Computed values

Crystal; Space group; Case; Theory; Remark; Result
IrSi; Pnma; MnP-type structure, axes b < a < c, in tension along [100], other stresses relaxed; DFT-PBEsol; "the same calculation in r2SCAN missed its lab check; the crystal gives way abruptly"; ideal strength in tension (first peak of the true stress vs. strain curve) 12.7 GPa
amorphous InGaZnO_x (In/Ga/Zn molar ratio 2/1/2); -; O atom (neighbours Ga at 1.83 Å (which has 4 O), Ga at 1.93 Å (5 O), In at 2.30 Å (5 O), In at 2.58 Å (7 O)), quenched, defect-free, sample ID 5, 1 eV broadening applied, energy calibrant: measured ZnO peak; LAK with a full core hole on r²SCAN geometries; "such values missed their lab check; a learned potential made the glass"; "onset energy of the oxygen K-edge NEXAFS spectrum at the 0.25 Mb level 532.30 eV; E_centroid (O K-edge XAS, 528–548 eV) 538.66 eV; position of the 1st of 3 absorption peaks at the O K edge 534.2 eV; O K-edge absorption peak energy (2nd of 3 peaks) 538.1 eV; position of the 3rd of 3 oxygen K-edge X-ray absorption peaks 542.0 eV"